At the LDA level, ordered Sn0.5Ge0.5Te in Fd-3m shows a formation energy of -0.18 eV per atom.
According to GW (G₀W₀@PBE), ferroelectric lithium niobate has a computed smallest direct gap of 5.075 eV. In experiments on LiNbO3 (R3c), the smallest direct gap is 4.0 eV (single crystal, 298 K, direct transition).
At the WC level, ordered MgS0.5Se0.5 in P4/mmm (uniaxial strain ∥ [110]: +1.5%, transverse dimensions constant) shows a computed smallest direct gap of 2.171 eV.
According to AM05, NaBr in P63/mmc (started as P-62m) has a formation energy of -1.53 eV per atom. Experiment gives NaBr (Fm-3m) a formation enthalpy of -86 kcal/mol (298 K).
At the PBEsol level, Li4MgGeO4 in C2/m shows a formation energy of -1.72 eV per atom.
According to PBE+U, Gd4PtPb in F-43m has a formation energy of -0.60 eV per atom.
According to r2SCAN, ScFe3Pt3P4 in Amm2 (spins ferromagnetic) (remark: doubtful: it includes the strain energy of another functional's geometry) has a formation energy of -0.58 eV per atom.
At the PBE level, Pb3C2Ge in P63mc shows a formation energy of 1.19 eV per atom.